When P incorporated on the Si sublattice (P(Si)) (site 2 of 2) in 4H-SiC (P63mc) (doped at 1 in 16, biaxially strained by +1.2% in the (0001) plane) is calculated with RPBE (remark: doubtful: it includes the strain energy of another functional's geometry), the energy of substitution is 2.11 eV. When the (001) surface of orthorhombic PtSi (Pnma) (slab thickness = 11.8 Å) is calculated with PET-MAD-S 1.6 (machine-learned potential), the surface energy is 1.59 J/m2. We ran DFT (LDA) on PbNbO3 (Pm-3m) and found that its electronic density of states near the Fermi level (within about 0.4 eV) is 0.375 states/eV per atom, its Voigt–Reuss–Hill shear modulus is 44.39 GPa, its Young's modulus (Voigt–Reuss–Hill average) is 124.5 GPa, its stiffness matrix element C11 is 392.6 GPa, its stiffness matrix element C12 is 124.3 GPa and its stiffness matrix element C44 is 16.40 GPa. When orthorhombic Na3LiBr2Cl2 (Cmm2) is calculated with DFT (PBE), the me* is 0.45 m_e.